Crystal & Space group & Case & Method & Remark & Result \\
\hline
GaAlInP$_2$As & Cm & - & r2SCAN & - & harmonic average of the effective mass of holes over crystal directions 0.235 m₀; ΔH$_{mix}$ relative to GaAl$_2$P$_2$As (Cm) and GaIn$_2$P$_2$As (Cm) 12.02 meV/atom \\
GaB$_3$P$_4$ & P$\bar{4}$3m & - & PBEsol & - & harmonic average of the effective mass of holes over crystal directions 0.239 m₀; Voigt–Reuss–Hill shear modulus 110.9 GPa; Young's modulus (Voigt–Reuss–Hill average) 262.8 GPa; highest Gamma-point phonon wavenumber of the calculated cell 710.6 cm-1; ΔH$_{mix}$ relative to GaP (F$\bar{4}$3m) and BP (F$\bar{4}$3m) 208.6 meV/atom; isotropic Poisson ratio (VRH) 0.184 \\
In2GaAl2As5 & R3m & - & PBE+D3(BJ) & - & harmonic average of the effective mass of holes over crystal directions 0.104 m₀ \\
SnGe3Si4C8 & R3m & - & PBEsol & - & harmonic average of the effective mass of holes over crystal directions 0.461 m₀; ΔH$_{mix}$ relative to SnSiC$_2$ (R3m) and GeSiC$_2$ (R3m) 17.00 meV/atom \\
In9AlGa2Se12 & P31m & - & rev-vdW-DF2 & - & harmonic average of the effective mass of holes over crystal directions 0.123 m₀ \\
WSSe & R3m & 2D slab, 2L & r2SCAN & - & harmonic average of the effective mass of holes over crystal directions 1.067 m₀ \\
ordered W$_{0.5}$Mo$_{0.5}$Te$_2$ & Pmma & 2D slab, 2L & optB88-vdW & doubtful & harmonic average of the effective mass of holes over crystal directions 0.562 m₀ \\
MoTeSe & - & 2D slab & GLLB-SC & - & harmonic average of the effective mass of holes over crystal directions 0.620 m₀ \\
InGaSe2 & P63mc & sheet, 3 layers & PBE+D3(BJ) & doubtful & harmonic average of the effective mass of holes over crystal directions 1.641 m₀ \\
CdHg2ZnS4 & Cm & - & PBE+D4 & doubtful: the gap is so narrow that the bands may be inverted & harmonic average of the effective mass of holes over crystal directions 0.124 m₀ \\
In$_2$AlP$_2$As & P3m1 & - & PBE & - & harmonic average of the effective mass of holes over crystal directions 0.122 m₀; Voigt–Reuss–Hill shear modulus 32.61 GPa; Young's modulus (Voigt–Reuss–Hill average) 83.15 GPa; second-order elastic constant C$_{11}$ 110.7 GPa; second-order elastic constant C$_{12}$ 39.29 GPa \\
CsSrI$_2$Cl & Pm & - & PBE & doubtful & harmonic average of the effective mass of holes over crystal directions 1.370 m₀ \\
BiSbTe3 & C2/m & sheet, 2 layers & PBE+D3(BJ) & - & harmonic average of the effective mass of holes over crystal directions 0.198 m₀ \\
wulfenite (lead molybdenum oxide) & - & - & PBEsol & - & harmonic average of the effective mass of holes over crystal directions 1.313 m₀ \\
ordered BiSbS$_{1.5}$TeSe$_{0.5}$ & Cm & - & r2SCAN & doubtful & harmonic average of the effective mass of holes over crystal directions 0.407 m₀ \\
ScInO$_3$ & R3c & - & PBE & - & harmonic average of the effective mass of holes over crystal directions 1.820 m₀; Voigt–Reuss–Hill shear modulus 68.10 GPa; Young's modulus (Voigt–Reuss–Hill average) 179.2 GPa; second-order elastic constant C$_{11}$ 274.7 GPa; second-order elastic constant C$_{12}$ 138.2 GPa; second-order elastic constant C$_{13}$ 106.1 GPa \\
ordered Ga$_{0.5}$AlIn$_{0.5}$O$_3$ & Cm & - & PBE+D3(BJ) & doubtful & harmonic average of the effective mass of holes over crystal directions 4.558 m₀ \\
RuAsP & Pmn2$_1$ & - & r2SCAN & - & harmonic average of the effective mass of holes over crystal directions 0.902 m₀ \\
ScAl$_2$InO$_6$ & R3 & - & PBEsol & doubtful & harmonic average of the effective mass of holes over crystal directions 1.924 m₀ \\
rock-salt lithium hydride & - & - & PBE & - & harmonic average of the effective mass of holes over crystal directions 0.422 m₀; highest Gamma-point phonon wavenumber of the calculated cell 1033 cm-1 \\
In3Ga3Se5Te & Cm & - & PBE+D3(BJ) & - & harmonic average of the effective mass of holes over crystal directions 0.142 m₀ \\
CdCl$_2$ (cadmium dichloride) & R$\bar{3}$m & - & PBE+D3(BJ) & doubtful & harmonic average of the effective mass of holes over crystal directions 1.323 m₀ \\
WMo$_2$S$_3$Se$_3$ & Cm & - & PBE+D3(BJ) & - & harmonic average of the effective mass of holes over crystal directions 0.766 m₀ \\
YSc2AlN4 & P2/m & - & PBE & - & harmonic average of the effective mass of holes over crystal directions 0.322 m₀; Voigt–Reuss–Hill shear modulus 125.8 GPa; Young's modulus (Voigt–Reuss–Hill average) 308.2 GPa \\